Formula & Symmetry & Case & measured & Method & Remark & Ionization energy [eV] \\
\hline
Janus SnSSe & - & nanosheet, 3L & - & r2SCAN+D3(BJ) & doubtful & 6.0 \\
PbSn2O3 & P21/m & (010) surface, 7.9 Å film & - & HSE06@PBE & - & 4.8 \\
(11$\bar{2}$0) ordered Hg$_{0.5}$Zn$_{0.5}$Se surface & P3m1 & thickness t = 4.1 Å & - & RPBE & - & 5.6 \\
SnBiSbTe$_{4}$ & R3m & nanosheet, 2L & - & DFT-LDA & doubtful & 5.0 \\
ordered InTe$_{0.5}$Se$_{0.5}$ & R3m & nanosheet, 1L & - & PBE+D3(BJ) & doubtful & 5.6 \\
WSSe & R3m & sheet, 2 layers & - & HSE06@PBE & doubtful & 4.5 \\
(10$\bar{1}$0) In$_{3}$Al$_{3}$P$_{3}$Sb$_{2}$As surface & P31m & thickness t = 18.9 Å & - & DFT-LDA & - & 4.6 \\
(001) scheelite-type YAsO$_{4}$ surface & - & thickness t = 11.1 Å & - & vdW-DF & - & 7.2 \\
(010) ordered Mg$_{0.25}$Cd$_{0.25}$Zn$_{0.5}$O surface & Amm2 & thickness t = 7.9 Å & - & DFT (PBEsol) & - & 5.6 \\
(110) rutile-type SiO$_{2}$ surface & - & thickness t = 5.9 Å & SiO2 (amorphous): ionisation energy = 9.4 eV & DFT (PBE) & - & 8.1 \\
(010) orthorhombic Cd$_{2}$SnO$_{4}$ surface & - & thickness t = 14.9 Å & - & HSE06@PBE & - & 7.1 \\
In4P3As & Cm & (010) surface, 4.2 Å film & - & DFT (r2SCAN) & - & 5.7 \\
(11$\bar{2}$0) ordered LiTa$_{0.5}$Nb$_{0.5}$O$_{3}$ surface & R$\bar{3}$ & thickness t = 10.3 Å & - & DFT (PBE) & - & 7.0 \\
(10$\bar{1}$1) ilmenite NaNbO$_{3}$ surface & - & thickness t = 4.5 Å & - & DFT (r2SCAN) & - & 6.8 \\
(110) zinc-blende HgTe surface & - & thickness t = 4.6 Å & HgTe (F-43m): ionisation energy = 5.5 eV (photoelectric threshold) & DFT (PBEsol) & - & 5.0 \\
(11$\bar{2}$0) ordered HgS$_{0.5}$Te$_{0.5}$ surface & P3m1 & thickness t = 4.4 Å & - & DFT (PBE) & - & 5.2 \\
Sn5S2Se3 & R-3m & (11-20) surface, 8.4 Å film & - & DFT (PBE) & - & 4.6 \\
(110) HfS$_{2}$ surface & I$\bar{4}$2d & thickness t = 7.8 Å & - & DFT (r2SCAN) & doubtful: the cells may differ in a second way, such as a distortion that only some of them made, so their differences needn't come from the stated change & 6.9 \\
(11$\bar{2}$0) ordered PbS$_{0.8}$Te$_{0.2}$ surface & R$\bar{3}$m & thickness t = 4.3 Å & - & DFT (PBE) & - & 4.8 \\
SrCl$_{2}$ & - & film with its surfaces parallel to the (010) planes, approximately 13 Å thick, with F on the outermost Cl sites & - & DFT (PBE) & - & 6.5 \\
(11$\bar{2}$0) InGa$_{2}$PSb$_{2}$ surface & P3m1 & thickness t = 8.7 Å & - & DFT (PBE) & - & 4.8 \\
Cs2O & R-3m & (11-20) surface, 4.3 Å film & - & DFT (PBE) & - & 2.1 \\
Sc$_{2}$Ge$_{2}$S$_{5}$ & P$\bar{3}$m1 & nanosheet, 1L & - & HSE03 & - & 6.2 \\
altaite (PbTe) & - & (001)-oriented surface, thickness t = 16.4 Å & PbTe (Fm-3m): ionisation energy = 5 eV (photoemission threshold) & DFT-LDA & - & 5.0 \\